First-principles data

zinc-blende InP [F-43m], Au on In's site, charge -2
functional: r2SCAN + T-matrix
remark: not checked against measurements; the defect's scattering is probably a little low; a charged defect's resonance can depend on the cell's size
lowest resonant phonon-scattering frequency, sharp or broad, from the scattering phase shifts: 1.2 THz

interstitial hydrogen near the interface between amorphous HfO2 and monolayer WS2, 0.4 Å deep on the ML WS2 side of interface 2, +1 charge state bonded to 1 O, -1 charge state bonded to 1 Hf
functional: HSE06+D3(BJ)
remark: one site in one model; this method missed its lab check
A_iso(183W) of the atom with the highest spin population, q = 0: 40.4 MHz

monoclinic HfO2 [P2_1/c, No. 14], N-Zr pair (N(i)–Zr(Hf)), charge +2, spin 1/2, about C1 symmetry, nucleus: O with 1 N at 1.36 Å and 3 Hf at 2.24 to 2.43 Å, 1.36 Å from the atom with the most spin
functional: HSE06
oxygen-17 hyperfine interaction tensor eigenvalue closest to zero: 6.39 MHz
¹⁷O principal hyperfine coupling constant (middle by magnitude): 8.86 MHz
¹⁷O A-tensor eigenvalue of largest magnitude: -58.4 MHz
core spin-polarisation contribution to A_iso(¹⁷O): 15.7 MHz

boundary diffusion of Sn in hcp Ru along the (10-12)[1-210] symmetric tilt boundary
functional: PBEsol
remark: the same calculation in r2SCAN missed its lab check
E(substitutional Sn) − E(most stable Sn state there): 0.00 eV
energy of the Sn_Ru–V_Ru pair relative to the most stable Sn state there: 1.04 eV

initially bare Pd(111), after adsorbing 3.8 Br per nm², 0.79 nm² cell
functional: r2SCAN+rVV10
remark: its electronic state is in doubt; r2SCAN+rVV10's magnetism here may be an artefact; this method missed its lab check on level shifts
Φ: 5.29 eV
work function change relative to the unmodified surface: 0.04 eV

bare Cu(110) substrate, ordered monolayer of the phosphonic acid C6H7O3P (R-PO(OH)2 → RPO3H* + ½ H2, R = phenyl), molecular coverage 3.19 nm⁻², 2 per periodic cell
functional: BEEF-vdW on rev-vdW-DF2 geometries
remark: not checked against measurements
Φ_bare: 4.65 eV

Re(0001) with adsorbed SiH2Cl2 and no other surface species or termination layer, coverage 0.95 × 10¹⁴ cm⁻², molecular state
functional: r2SCAN+rVV10
remark: partly dissociated, with a bond stretched by over 18%; at best metastable, as a reacted form is lower in r2SCAN+rVV10
adsorbate charge state from Bader charge analysis (net charge, electron gain negative): -0.43 e
adsorption-induced work function change: -0.03 eV

the transition state of the gas-phase oxidative addition RhCl(CO) + PH3 → RhH(PH2)Cl(CO), singlet path
functional: ωB97X-D3(BJ)
breaking P–H bond length: 1.51 Å
Mayer bond order (MBO) of the P–H bond being broken: 0.77
incipient Rh–P bond distance: 2.25 Å
BO_Mayer(Rh–P) of the forming bond: 0.82
incipient Rh–H bond distance: 1.92 Å
BO_Mayer(Rh–H) of the forming bond: 0.23

amorphous In-Zn-O with In:Zn = 1:5, Zn atom (bonded to 5 O at 2.00 to 2.24 Å), melt-quench model no. 4, without defects
functional: r²SCAN
remark: such values missed their lab check; a learned potential made the glass
⁶⁷Zn quadrupole coupling C_Q (eQV_zz/h): 9.9 MHz
electric-field-gradient (EFG) asymmetry η: 0.58

amorphous In-Ga-O with In:Ga = 3:1, In atom (bonded to 5 O; 3.69 Å from the defect) at interstitial H (charge -1; as H on metal; nearest metals In at 1.8 Å, In at 1.9 Å, In at 2.9 Å, In at 3.2 Å and In at 3.3 Å)
functional: r²SCAN
remark: not checked against measurements; a learned potential made the glass; usually not the lowest form at this charge; without the cell's charged background, about 0.2 eV higher per unit of positive charge; with the core hole its sign may differ
initial-state In 1s core-level binding energy shift relative to the In average in the defect-free film: -0.13 eV
defect-induced initial-state shift in the In 1s binding energy of the same atom: -0.05 eV

one Sn atom on free-standing monolayer 1T-PtSe2 with two Se vacancies, one in each face and as close as they can be
functional: r2SCAN+rVV10
remark: not checked against measurements; leaving the opening costs more
barrier to cross the sheet from its most stable binding site: 1.45 eV

bare ZnS(110) of the F4̄3m zinc-blende polymorph, etch step (*F)(*S)(*SH)ZnF → the surface without it + ZnF2(g) (ZnF2 leaving; once the site has reacted with 2 HF), surface area of 1.22 nm² per cell
functional: RPBE//r2SCAN+rVV10
remark: not checked against measurements; no saddle was found
E_a: 0.48 eV

one Ca atom on substrate-free graphene with a V_6 hole (one C6 ring removed) and one F attached to each of its 6 rim atoms
functional: RPBE on r2SCAN+rVV10 geometries
remark: the same calculation in r2SCAN+rVV10 missed its lab check
ΔE_TS for atom permeation, referenced to the gas-phase atom: -0.98 eV
transition-state energy for passing through the sheet, relative to an adatom on the pristine sheet: -0.63 eV

the aqueous cleavage of the Mo-O bond of MoO2(OH)-OMoO2OH (a cluster model of MoO3) by F⁻, 1 further explicit water, etchant at 1 mol/L, a path on which the metal first binds the new group
functional: PBE0-D3(BJ)/SMD//B3LYP-D4
remark: this method missed its lab check; the metal has fewer neighbors than in many solids, so may react far more easily than its film; the metal may hold too few waters; with so few waters the barrier may be far off; ωB97M-V's barriers on metals are below measured ones; forms with a further bridge, which can be much lower, were left out
Gibbs free energy barrier at 25 °C (largest rise from the reactants or any preceding minimum): 23.8 kJ/mol
log₁₀(k_TST/s⁻¹) per bond (25 °C, [etchant] = 1 M): 8.6

cleavage of one Al–Cl bond in adsorbed Al(CH3CH(CH2)CH3)Cl2 to give adsorbed Al(CH3CH(CH2)CH3)Cl and Cl on Al-terminated NiAl(100)
functional: RPBE//rev-vdW-DF2
activation energy (E_a) relative to the adsorbed reactant state: 0.19 eV
E_a,app (from the gas-phase reactant): -1.40 eV

NbAs [I41md], free-standing 0.68 nm thick (112) film, 6 atomic layers, unlike faces with the top one Nb-terminated, with 3.2 O atoms/nm² adsorbed in an ordered layer on the top face, 300 K, current along [11-1]
functional: RPBE on rescaled r2SCAN geometries
remark: not checked against measurements; functionals differ widely on its moments; another spin state competes
ballistic conductance divided by width (G_b/W): 2.21 G₀/nm
Sharvin conductance per unit cross section G_Sh/A: 0.250 ×10¹⁵ S/m²
ballistic conductance per unit area relative to bulk: 7.85
CRTA conductivity divided by the bulk value at identical τ: 4.38
majority-spin fraction of the ballistic conductance: 44 %